## HfSi3C4 in P-4m2
PBEsol results
remark: doubtful
mean clamped-ion dielectric constant: 9.727
orientationally averaged refractive index in the long-wavelength limit: 3.119

## rhombohedral Rb2K2BeAs2 in R-3m
PBEsol results
remark: doubtful
mean clamped-ion dielectric constant: 4.745
orientationally averaged refractive index in the long-wavelength limit: 2.178

## tetragonal CuAgB2S4 in I-4
PBEsol results
mean clamped-ion dielectric constant: 8.470
orientationally averaged refractive index in the long-wavelength limit: 2.910
double refraction (ne − no): -0.099

## orthorhombic BaSrMgP2 in Cmc21
PBEsol results
remark: doubtful
mean clamped-ion dielectric constant: 8.520
orientationally averaged refractive index in the long-wavelength limit: 2.919